Calculated properties

crystal; system; theory; remark; result
adsorbed-state dissociation Co(CH3CH(CH2)NC(CH3)NCH(CH3)CH3)* → Co* + CH3CH(CH2)NC(CH3)NCH(CH3)CH3* on CoAl(110) terminated by both Al and Co; -; harmonic transition-state theory on RPBE//rev-vdW-DF2; "the program warned about an electronic state; the barrier may be far too high, as the path may not begin at the reactant's lowest pose; DFT didn't follow the whole path"; "log10 of the forward rate constant in s⁻¹ (200 °C) 0.5; log10 of the forward rate constant in s⁻¹ (300 °C) 2.6; log10 of the forward rate constant in s⁻¹ (400 °C) 4.2"
elementary step Zn(C2H5)2* → Zn(C2H5)* + C2H5* on Rh(111) at an Cl precoverage of 6.0 nm⁻²; supercell area of 1.01 nm²; harmonic transition-state theory on r2SCAN+rVV10//rev-vdW-DF2; "the same calculation in rev-vdW-DF2 missed its lab check on clean surfaces' barriers; the slab's lower magnetic state isn't used; may be too fast, as any rise to the separated fragments isn't counted"; "log10 of the forward rate constant in s⁻¹ (200 °C) 12.9; log10 of the forward rate constant in s⁻¹ (300 °C) 12.9; log10 of the forward rate constant in s⁻¹ (400 °C) 12.9"
the reaction CH2CHCHCH* → CHCHCHCH* + H* on Al-terminated θ-CuAl2(001); -; harmonic transition-state theory on rev-vdW-DF2; this method missed its lab check on barriers; "log10 of the forward rate constant in s⁻¹ (200 °C) 0.5; log10 of the forward rate constant in s⁻¹ (300 °C) 2.8; log10 of the forward rate constant in s⁻¹ (400 °C) 4.4; log10 of the backward rate constant in s⁻¹ (300 °C, per site at unit coverages) 7.3"
reaction Mo((CH3)3CN)2(HN(CH3)2)N* → Mo((CH3)3CN)2N* + HN(CH3)2* on Mo/N-terminated β-Mo2N(001); -; harmonic transition-state theory on optB88-vdW//rev-vdW-DF2; "the same calculation in rev-vdW-DF2 missed its lab check on barriers; the program warned about an electronic state"; "log10 of the forward rate constant in s⁻¹ (200 °C) 10.0; log10 of the forward rate constant in s⁻¹ (300 °C) 10.4; log10 of the forward rate constant in s⁻¹ (400 °C) 10.6; log10 of the backward rate constant in s⁻¹ (300 °C, per site at unit coverages) 3.9"
the reaction NHN* → NH* + N* on Cu(111); -; harmonic transition-state theory on RPBE//rev-vdW-DF2; -; "log10 of the forward rate constant in s⁻¹ (200 °C) -4.1; log10 of the forward rate constant in s⁻¹ (300 °C) -1.3; log10 of the forward rate constant in s⁻¹ (400 °C) 0.7; log10 of the backward rate constant in s⁻¹ (300 °C, per site at unit coverages) 2.4"
splitting of Al(CH2CHCH2)(C2H5)* into Al(CH2CHCH2)* + C2H5* on the mixed aluminum/rhodium-terminated RhAl(110) surface; -; harmonic transition-state theory on r2SCAN+rVV10//rev-vdW-DF2; "the same calculation in rev-vdW-DF2 missed its lab check on barriers; a bond is so stretched that an adsorbate may be little more than its pieces; the path may not begin at the reactant's pose"; "log10 of the forward rate constant in s⁻¹ (200 °C) 3.1; log10 of the forward rate constant in s⁻¹ (300 °C) 5.0; log10 of the forward rate constant in s⁻¹ (400 °C) 6.3"
the reaction SiCl2* → SiCl* + Cl* on Si-terminated CoSi2(111) precovered with 16.1 Si per nm²; 1.12 nm² cell; harmonic transition-state theory on optB88-vdW//rev-vdW-DF2; the same calculation in rev-vdW-DF2 missed its lab check on clean surfaces' barriers; "log10 of the forward rate constant in s⁻¹ (200 °C) 6.9; log10 of the forward rate constant in s⁻¹ (300 °C) 7.9; log10 of the forward rate constant in s⁻¹ (400 °C) 8.6; log10 of the backward rate constant in s⁻¹ (300 °C, per site at unit coverages) 6.2; log10 of the reaction probability per collision from the gas (300 °C) 0.0"
NCCN* → 2 CN* on Mo(110); -; harmonic transition-state theory on RPBE//rev-vdW-DF2; -; "log10 of the forward rate constant in s⁻¹ (200 °C) 9.1; log10 of the forward rate constant in s⁻¹ (300 °C) 9.8; log10 of the forward rate constant in s⁻¹ (400 °C) 10.4; log10 of the backward rate constant in s⁻¹ (300 °C, per site at unit coverages) -0.1"
the reaction Ni(dmap)2* → Ni(dmap)* + dmap* on Al/Ni-terminated NiAl(110); dmap: 1-dimethylamino-2-propoxide; harmonic transition-state theory on r2SCAN+rVV10//rev-vdW-DF2; "the same calculation in rev-vdW-DF2 missed its lab check on barriers; the barrier may be far too high, as the path may not begin at the reactant's lowest pose; DFT didn't follow the whole path"; "log10 of the forward rate constant in s⁻¹ (200 °C) 0.6; log10 of the forward rate constant in s⁻¹ (300 °C) 2.6; log10 of the forward rate constant in s⁻¹ (400 °C) 4.0; log10 of the backward rate constant in s⁻¹ (300 °C, per site at unit coverages) -5.9; log10 of the reaction probability per collision from the gas (300 °C) 0.0"
cyclo[CH(SiH)CHCHCHCH]* → cyclo[CH(Si)CHCHCHCH]* + H* on δ-Ni2Si(100) with Ni termination, lattice axes ordered b < a < c; -; harmonic transition-state theory on RPBE//rev-vdW-DF2; -; "log10 of the forward rate constant in s⁻¹ (200 °C) 13.0; log10 of the forward rate constant in s⁻¹ (300 °C) 13.1; log10 of the forward rate constant in s⁻¹ (400 °C) 13.1; log10 of the backward rate constant in s⁻¹ (300 °C, per site at unit coverages) 11.1"
the reaction SiCl3* → SiCl2* + Cl* on Sc/Si-terminated ScSi(010) (axes c < a < b); -; harmonic transition-state theory on r2SCAN+rVV10//rev-vdW-DF2; "the same calculation in rev-vdW-DF2 missed its lab check on barriers; the program warned about an electronic state; the saddle has no imaginary mode on a rigid slab; the barrier may be too low, as DFT didn't follow the whole path"; "log10 of the forward rate constant in s⁻¹ (200 °C) 12.2; log10 of the forward rate constant in s⁻¹ (300 °C) 12.3; log10 of the forward rate constant in s⁻¹ (400 °C) 12.3; log10 of the backward rate constant in s⁻¹ (300 °C, per site at unit coverages) 0.9"
*CH3CHCHCH2 → *CH2CHCHCH2 + *H over Ir(211); -; harmonic transition-state theory on RPBE//rev-vdW-DF2; -; "log10 of the forward rate constant in s⁻¹ (200 °C) 8.7; log10 of the forward rate constant in s⁻¹ (300 °C) 9.4; log10 of the forward rate constant in s⁻¹ (400 °C) 9.9; log10 of the backward rate constant in s⁻¹ (300 °C, per site at unit coverages) 4.7"
Pt(CH3)2(ad) + H(ad) → Pt(CH3)(ad) + CH4(ad) on PtSi(011) (Si termination, b < a < c); -; harmonic transition-state theory on optB88-vdW//rev-vdW-DF2; "the same calculation in rev-vdW-DF2 missed its lab check on barriers; a pose with a barely broken bond is lower; a much lower path may exist"; "log10 of the forward rate constant in s⁻¹ (200 °C, per site at unit coverages) -0.8; log10 of the forward rate constant in s⁻¹ (300 °C, per site at unit coverages) 1.6; log10 of the forward rate constant in s⁻¹ (400 °C, per site at unit coverages) 3.4"
decomposition of adsorbed cyclo[C(CHC)CCCHCH] to adsorbed cyclo[CCCCHCH] and adsorbed CHC on Ru(10-15); -; harmonic transition-state theory on RPBE//rev-vdW-DF2; -; "log10 of the forward rate constant in s⁻¹ (200 °C) 1.9; log10 of the forward rate constant in s⁻¹ (300 °C) 3.9; log10 of the forward rate constant in s⁻¹ (400 °C) 5.3; log10 of the backward rate constant in s⁻¹ (300 °C, per site at unit coverages) 2.8"
*CH2CN → *CHCN + *H over W(110); -; harmonic transition-state theory on r2SCAN+rVV10//rev-vdW-DF2; the same calculation in rev-vdW-DF2 missed its lab check on barriers; "log10 of the forward rate constant in s⁻¹ (200 °C) 6.8; log10 of the forward rate constant in s⁻¹ (300 °C) 7.9; log10 of the forward rate constant in s⁻¹ (400 °C) 8.6; log10 of the backward rate constant in s⁻¹ (300 °C, per site at unit coverages) 3.2"
the reaction CH3C(CH)OH* → CH3C(CH)O* + H* on Si-terminated NiSi2(111); -; harmonic transition-state theory on RPBE//rev-vdW-DF2; -; "log10 of the forward rate constant in s⁻¹ (200 °C) 3.3; log10 of the forward rate constant in s⁻¹ (300 °C) 4.8; log10 of the forward rate constant in s⁻¹ (400 °C) 5.9; log10 of the backward rate constant in s⁻¹ (300 °C, per site at unit coverages) 0.1"